Calculated properties

| Compound | Space group | System | Method | Remark | Vacuum work function [eV] |
|---|---|---|---|---|---|
| IrPtSi (110) | F-43m | 11.9 Å thick | r²SCAN+D3(BJ)-ATM | - | 5.13 |
| HfTiAuCu | P4mm | (110) surface, 6.9 Å film | r²SCAN | - | 4.34 |
| Sc2Zr2N3 | - | (001)-oriented slab, slab thickness of about 11 Å, indexed in the ordered cell, Zr atoms nearest the surface replaced with Hf | mBEEF | - | 3.69 |
| μ-Ta7Fe6 (10-11) | - | 12.5 Å thick | r²SCAN | doubtful | 4.14 |
| IrPtNi3Al5 (110) | P4mm | 8.2 Å thick | HSEsol | - | 4.94 |
| NbTi2Mo2S10 | Cm | nanosheet, N = 2 layers | HSE03 | - | 6.20 |
| LaIrAl (10-10) | P-62m | 18.3 Å thick | PBEsol | - | 2.59 |
| Au3In3BiSb2 | P3m1 | (11-20) surface, 9.3 Å film | r²SCAN | - | 4.33 |